* monoclinic BiSbSSeTe in Pm, monoclinic: HSE06+D3 energy of mixing from Sb2SSeTe and Bi2SSeTe in the Pm structure -2.224 meV/atom
* Bi3SbS2Se2Te2 in Pm: rev-vdW-DF2 energy of mixing from Sb2SSeTe and Bi2SSeTe in the Pm structure 0.656 meV/atom